First-principles data

Compound & Method & Si-S distance to the leaving ligand in the reactant [Å] & Total Wiberg-Mayer bond order to the leaving ligand & Relaxed force constant of the bond that breaks [N/m] & Bader charge on the leaving ligand in the reactant [e] & Electronic dissociation energy to unrelaxed fragments [kJ/mol] \\
\hline
the gas-phase reaction SiMe3(StBu) → SiMe3 + StBu & PBE0-D3(BJ) & 2.149 & 0.95 & 223 & -0.71 & 374 \\
gas-phase reaction SiMe3(SMe) → SiMe3 + SMe & PBE0-D3(BJ) & 2.146 & 0.93 & 229 & -0.72 & 376 \\